Simulation summary

FeSeS(010) [No. 14], 8.3 Å thick film | HSE06 hybrid DFT | electron affinity 4.04 eV
CdMg$_2$S$_3$(010) [No. 43], 6.0 Å thick film | HSE06 hybrid DFT | electron affinity 3.09 eV
Cu$_2$SiSSe$_2$(100) [No. 36], 11.4 Å thick film | GGA-PBEsol | electron affinity 3.74 eV
AlGa$_2$B$_2$As$_5$(11-20) [No. 160], 3.7 Å thick film | GAM | electron affinity 3.71 eV
pseudobrookite-type TiSc$_2$O$_5$(001), 15.0 Å thick film | r2SCAN meta-GGA | electron affinity 4.09 eV
Sr$_4$BaO$_5$(010) [No. 12], 5.5 Å thick film | r2SCAN meta-GGA | electron affinity 1.34 eV
orthorhombic BaAu2GeTe4 [I222, #23], (010) surface plane, thickness t = 7.9 Å | HSE06 hybrid DFT | electron affinity 4.09 eV
lanthanum vanadate(100) [No. 125], 8.6 Å thick film | HISS | electron affinity 3.44 eV
Ba2MgB2S6 [C2/m], (100) surface, 14.9 Å film | GGA-PBEsol | electron affinity 2.74 eV
AlGaNP(110) [No. 26], 12.1 Å thick film | GGA-PBEsol | electron affinity 4.12 eV
Pb$_4$S$_3$Se(010) [No. 11], 6.3 Å thick film | HISS+SOC | electron affinity 3.96 eV
In2S3 [Cmc21], sheet, 1 layer | DFT-LDA | electron affinity 5.10 eV
lead metastannate(100) [No. 12], 12.6 Å thick film | HSE06 hybrid DFT | electron affinity 4.14 eV
RuMgO$_4$, slab cut parallel to the (001) plane, ~8 Å thick ({101} of the parent tetragonal lattice) | HSE06 hybrid DFT (remark: doubtful) | electron affinity 5.85 eV
RhTlFr$_2$F$_6$(110) [No. 225], 13.1 Å thick film | GGA-PBEsol | electron affinity 3.18 eV
CdAg$_2$GeS$_4$(100) [No. 121], 13.9 Å thick film | HSE12 | electron affinity 5.01 eV
ScSiSe3, sheet | HSE06 hybrid DFT | electron affinity 4.61 eV
Hf4ZrSe10 [C2/m], sheet, 1 layer | r2SCAN+D3(BJ)-ATM | electron affinity 4.97 eV
CaCsSbCl$_6$(11-20) [No. 149], 14.0 Å thick film | optPBE-vdW | electron affinity 3.56 eV
SnCdRb$_2$Cl$_6$(10-10) [No. 148], 6.6 Å thick film | r2SCAN meta-GGA | electron affinity 2.88 eV
ZnHg$_3$Se$_4$(100) [No. 121], 15.0 Å thick film | r2SCAN meta-GGA | electron affinity 5.63 eV
Zn$_2$Hg$_2$CdSe$_5$(100) [No. 44], 8.3 Å thick film | HISS | electron affinity 4.18 eV
MgCd2S2Se [Imm2], (100) surface, 8.3 Å film | HISS | electron affinity 3.68 eV
SnI$_2$O$_6$F$_2$, substitutional P on the O site (P$_{O}$) (site 1 of 3) in a sheet, 1 in every 18 substituted | WC (remark: doubtful) | electron affinity 5.06 eV